First-principles data

theta-alumina (space group C2/m, No. 12), complex formed by a nitrogen-on-oxygen substitution and a nitrogen-on-oxygen substitution, charge -1, spin 1/2, on the O site with 3 Al at a mean 1.79 Å and the O site with 3 Al at a mean 1.79 Å, about C2h symmetry, nucleus: N with 3 Al at 1.78 to 1.85 Å, part of the defect and with the most spin, mean of 2 alike
functional: PBEsol on HSE06 geometries
remark: this charge is never the stable one
¹⁴N isotropic hyperfine coupling constant: 32.6 MHz
¹⁴N anisotropic hyperfine constant b (A∥ = a + 2b): 21.6 MHz
¹⁴N nuclear quadrupole coupling constant: 2.32 MHz
Voronoi atomic spin population ρ: 0.446 electrons

ZB gallium arsenide, oxygen-on-arsenic substitution, overall spin moment 1 μB when the defect charge is 0, 0 μB when it is -1
functional: HSE
remark: one charge is never the lowest (negative U); one vibration describes it poorly; such values missed their lab check
effective vibrational energy ħΩ of the charge 0 state along the 0/-1 configuration coordinate: 14 meV
HR factor, q = -1, starting at the q = 0 geometry: 28
effective vibrational energy ħΩ of the charge -1 state along the 0/-1 configuration coordinate: 18 meV

monoclinic hafnium oxide, complex formed by a fluorine-on-oxygen substitution and a titanium-on-hafnium substitution, charge 0, spin 1/2, on the O site with 3 Hf at a mean 2.08 Å, about C1 symmetry, nucleus: Ti with 6 O at 2.00 to 2.32 Å and 1 F at 2.21 Å, part of the defect and with the most spin
functional: HSE
remark: transition-metal guests' couplings missed their lab check; much of the isotropic part may be the PAW potential's error; the orbital term is left out, and may be large
smallest-magnitude principal value of the ⁴⁷Ti hyperfine tensor: 26.6 MHz
principal titanium-47 hyperfine parameter of intermediate magnitude: 31.3 MHz
principal titanium-47 hyperfine parameter of greatest magnitude: 83.6 MHz
core contribution to A_iso(⁴⁷Ti): 62.3 MHz

free-standing GeO2(110) thin film (rutile, P42/mnm, 6 cation layers), 2x1 slab supercell without adsorbates
functional: r²SCAN+rVV10
remark: not checked against measurements
⟨d_bond⟩ in cation layer 1 from the surface (both faces averaged): 1.871 angstrom
⟨d_bond⟩ in cation layer 2 from the surface (both faces averaged): 1.886 angstrom
⟨d_bond⟩ in cation layer 3 from the surface (both faces averaged): 1.887 angstrom